Computed values

Calculations on Ni7Ag (space group Fm-3m) with OFR2 yield a heat of formation of 0.15 eV/atom.
With PBEsol, we obtain for Y4As3S (space group #65) a heat of formation of -1.76 eV/atom.
With rSCAN, we obtain for YAlCO (space group #166) (remark: doubtful: it includes the strain energy of another functional's geometry) a heat of formation of -1.92 eV/atom.
Calculations on Sn2Cd2STe2Se (space group Pm) with r2SCAN+rVV10 yield a heat of formation of -0.41 eV/atom.
With r²SCAN, we obtain for Ba2Au (space group #166) (remark: doubtful: two programs disagree under PBEsol) a heat of formation of -0.56 eV/atom.
Calculations on ordered HgS0.625Te0.375 (space group #156) with LDA (remark: doubtful: it includes the strain energy of another functional's geometry) yield a heat of formation of -0.16 eV/atom.
With PBEsol, we obtain for VMoGe4 (space group C2/m) a heat of formation of -0.24 eV/atom.
Calculations on Al4GaP3Se3 (space group #25) with HSE06 yield a heat of formation of -0.80 eV/atom.
With MACE-MPA-0 (machine-learned potential), we obtain for ordered KNa0.5Li0.5ZnO2 (space group #8) a heat of formation of -1.51 eV/atom.
With rVV10, we obtain for Sn2Bi2STe4 (space group #164) a heat of formation of -0.31 eV/atom.
With r²SCAN, we obtain for HfSe2Cl2 (space group #2) (remark: doubtful: it includes the strain energy of another functional's geometry) a heat of formation of -1.49 eV/atom.
With PBEsol, we obtain for NbMo5Ir2 (space group #115) a heat of formation of -0.16 eV/atom.